{"compound": "an extra Ge atom in amorphous AlN", "system": "charge +1, mean over cells' lowest sites", "method": "r2SCAN", "remark": "this method missed its lab check; a learned potential made the glass; charge or spin leaves the guest in some cells", "distance from Ge to its nearest atom [Å]": 1.91}